{"compound": "petedunnite (CaZnSi2O6)", "system": "gap: G0W0", "method": "the Bethe-Salpeter equation (on r2SCAN's bands, from G0W0's gap)", "theoretical energy of the lowest optically active exciton (with E_g from G0W0) [eV]": 7.30}